Calculated properties

Ge1 Pt2 (space group Pnma, No. 62), on the lattice of Co2Ge / PBEsol / N(E) within ~0.4 eV of E_F 0.321 states/eV per atom
Al5 Cr1 (space group P6322, No. 182), +0.75% biaxial strain in the (0001) plane / SCAN / N(E) within ~0.4 eV of E_F 0.303 states/eV per atom
Mo3 Re1 S8 (space group Pmm2, No. 25), -3% biaxial strain in the (010) plane, other dimensions held / rev-vdW-DF2 / N(E) within ~0.4 eV of E_F 0.226 states/eV per atom / strain energy 25.62 meV atom⁻¹ / mean in-plane stress σ_∥ (positive = tensile) -8.041 GPa
Ti2AlO4 (space group Fd-3m), at 3 GPa / PBEsol / N(E) within ~0.4 eV of E_F 0.478 states/eV per atom
Ni3 Pd1 Pt4 Si8 (space group Pm, No. 6), -0.8% biaxial strain in the (001) plane / LDA / N(E) within ~0.4 eV of E_F 0.259 states/eV per atom / strain energy 1.717 meV atom⁻¹ / mean in-plane stress σ_∥ (positive = tensile) -2.419 GPa
Hf1 N6 W1 Zr4 (space group Pm, No. 6) / PBE / N(E) within ~0.4 eV of E_F 0.341 states/eV per atom
As1 Ba1 Co2 O8 P1 (space group R3, No. 146), -3% biaxial strain in the (0001) plane / PBE (remark: doubtful) / N(E) within ~0.4 eV of E_F 0.293 states/eV per atom / spin polarization around the Fermi energy -99.18 %
Mn2Pt2GaBi (space group R3m), spins ferromagnetic / PBE / N(E) within ~0.4 eV of E_F 0.602 states/eV per atom / spin polarization around the Fermi energy -11.80 % / largest single-site spin moment (m_max) 3.904 Bohr magnetons